{"compound": "Mg at the Σ11 (332)[1-10] symmetric tilt grain boundary in fcc Al", "system": "one solute atom per 1.12 nm²", "method": "r2SCAN meta-GGA", "remark": "this method missed its lab check", "segregation energy from a substitutional site in bulk Al (negative if bound) (most stable site) [eV]": -0.25}